We ran HSE on Cs2Ac2Se3S [Pm] (remark: doubtful: it includes the strain energy of another functional's geometry) and found that its mixing energy relative to CsAcS2 and CsAcSe2 in the R-3m structure is 3.278 meV per atom.